Computed values

tetragonal MnAu2I4 [I-42m] | r²SCAN+U+rVV10 shifted to the HSE06 gap | theoretical onset energy in excess of the band gap E_g: 0.03 eV | threshold energy for direct absorption of 10 per micrometer: 3.20 eV | direct absorption coefficient at 589 nm: 0.00 per μm | ideal solar cell efficiency for a 0.5 μm thick absorber with direct absorption only: 17.3 %
orthorhombic Ba4TiIrO8 [Cmmm] | r²SCAN shifted to the HSE06 gap | static refractive index n(0): 2.23 | clamped-ion dielectric permittivity ε(∞): 4.98 | n(589 nm): 2.34 | long-wavelength birefringence: 0.033 | birefringence at 589 nm: 0.082 | threshold energy for direct absorption of 1 per micrometer: 1.77 eV